Computed values

With PET-OMAD-S+D3(BJ) (machine-learned potential), we obtain for In2Ga4TeS3Se2 (Cm) (+4.5% shear strain between [010] and [001]) an energy relative to the unstrained structure of 1.305 meV per atom and a σ_shear of 0.385 GPa.
Calculations on CaMn2P2 (I4/mmm, No. 139) ((001) biaxial strain, ε = -1%) with MACE-MPA-0 (machine-learned potential) yield an energy relative to the unstrained structure of 2.112 meV per atom and an avg. in-plane stress (+ = tension) of -2.283 GPa.
Calculations on tungstic oxide (P-421m, No. 113) ((110) biaxial strain, ε = +0.5%) with DFT-PBEsol yield an energy relative to the unstrained structure of 0.446 meV per atom and an avg. in-plane stress (+ = tension) of 1.227 GPa.
Calculations on B1 zinc monoxide (-1.5% [001] uniaxial strain) with DFT-PBEsol yield an energy relative to the unstrained structure of 1.182 meV per atom and an applied uniaxial stress (σ > 0 for tension) of -2.318 GPa.
With MACE-MPA-0 (machine-learned potential), we obtain for Co6NiTa2V2 (P3m1, No. 156) ((0001) biaxial strain, ε = -4.5%) an energy relative to the unstrained structure of 71.93 meV per atom and an avg. in-plane stress (+ = tension) of -19.87 GPa.
With MACE-MPA-0 (machine-learned potential), we obtain for MoPd4 (I4/m, No. 87) ((001) biaxial strain, ε = +3%) an energy relative to the unstrained structure of 14.38 meV per atom and an avg. in-plane stress (+ = tension) of 4.646 GPa.
Calculations on Hg4SrAs2 (R-3m, No. 166) (under uniaxial strain of -2.4% in the [11-20] direction, other dimensions fixed) with PET-OMAD-S (machine-learned potential) yield an energy relative to the unstrained structure of 2.342 meV per atom and an applied uniaxial stress (σ > 0 for tension) of -1.380 GPa.
With PET-OMat-S+D3(BJ) (machine-learned potential), we obtain for Al3GaBP5 (Cm, No. 8) (-2% [001] uniaxial strain) an energy relative to the unstrained structure of 2.419 meV per atom and an applied uniaxial stress (σ > 0 for tension) of -2.102 GPa.
With MACE-MPA-0 (machine-learned potential), we obtain for Zr4PtCu (I422, No. 97) ((100) biaxial strain, ε = +1%) an energy relative to the unstrained structure of 1.370 meV per atom and an avg. in-plane stress (+ = tension) of 1.069 GPa.
Calculations on YAlGeO5 (Pbam, No. 55) (strained +2.25% in shear between [100] and [001]) with DFT (r2SCAN) yield an energy relative to the unstrained structure of 1.908 meV per atom and a σ_shear of 2.550 GPa.
Calculations on tetragonal zirconium oxide (strained +1.5% in shear between [100] and [001]) with DFT (r2SCAN) yield an energy relative to the unstrained structure of 0.244 meV per atom and a σ_shear of 0.444 GPa.
With HISS, we obtain for scandium monotelluride (P63/mmc, No. 194) ((10-10) biaxial strain, ε = -0.75%) an energy relative to the unstrained structure of 1.034 meV per atom and an avg. in-plane stress (+ = tension) of -0.818 GPa.
With CHGNet 0.3.0+D3(BJ) (machine-learned potential), we obtain for selenious anhydride (Pmc21, No. 26) ((010) biaxial strain, ε = +1%) (remark: doubtful: it relaxed to a cell whose proportions differ from the given one's by over 8%) an energy relative to the unstrained structure of 1.068 meV per atom and an avg. in-plane stress (+ = tension) of 0.562 GPa.
Calculations on In3Ga4SbAs6 (R3m) (-1% biaxial strain in the (0001) plane) with DFT (r2SCAN) yield an energy relative to the unstrained structure of 2.353 meV per atom and an avg. in-plane stress (+ = tension) of -1.393 GPa.
Calculations on NaCl-type gallium monotelluride (+0.5% [110] uniaxial strain) with PET-OMat-S (machine-learned potential) yield an energy relative to the unstrained structure of 0.047 meV per atom and an applied uniaxial stress (σ > 0 for tension) of 0.136 GPa.
Calculations on RbYO2 (R-3m, No. 166) (strained +2.25% in shear between [11-20] and [1-100]) with DFT-PBEsol yield an energy relative to the unstrained structure of 1.832 meV per atom and a σ_shear of 1.555 GPa.
Calculations on SrPdCu4 (P-6m2, No. 187) (+1.5% (0001) biaxial strain, out-of-plane dimension fixed) with PET-MAD-S 1.6 (machine-learned potential) yield an energy relative to the unstrained structure of 3.766 meV per atom and an avg. in-plane stress (+ = tension) of 2.396 GPa.
With DFT (r2SCAN), we obtain for TiBi2FeO6 (R-3, No. 148) ((0001) biaxial strain, ε = +3%) (remark: doubtful) an energy relative to the unstrained structure of 19.36 meV per atom.
Calculations on Zn2In2S5 (R3m) (-2.25% biaxial strain in the (11-20) plane) with rev-vdW-DF2 yield an energy relative to the unstrained structure of 6.919 meV per atom and an avg. in-plane stress (+ = tension) of -2.079 GPa.
With PET-OMat-S (machine-learned potential), we obtain for TaVIr10 (Imm2, No. 44) ((001) biaxial strain, ε = +3.6%) an energy relative to the unstrained structure of 64.84 meV per atom and an avg. in-plane stress (+ = tension) of 18.60 GPa.
Calculations on Pd5PbAs (P4/mmm, No. 123) ((001) biaxial strain, ε = -0.8%) with PET-MAD-S 1.6 (machine-learned potential) yield an energy relative to the unstrained structure of 1.291 meV per atom and an avg. in-plane stress (+ = tension) of -1.583 GPa.
Calculations on In2Ga3P4Sb (R3m) (-4.5% uniaxial strain along [11-20], other dimensions held) with PET-MAD-S 1.6 (machine-learned potential) yield an energy relative to the unstrained structure of 19.13 meV per atom and an applied uniaxial stress (σ > 0 for tension) of -5.791 GPa.
With MACE-MPA-0 (machine-learned potential), we obtain for TaRu2In (Fm-3m, No. 225) (strained +6.75% in shear between [110] and [001]) an energy relative to the unstrained structure of 31.70 meV per atom and a σ_shear of 9.235 GPa.
With DFT (r2SCAN), we obtain for barium difluoride (P4/nmm, No. 129) (-0.5% [110] uniaxial strain) an energy relative to the unstrained structure of 0.063 meV per atom and an applied uniaxial stress (σ > 0 for tension) of -0.222 GPa.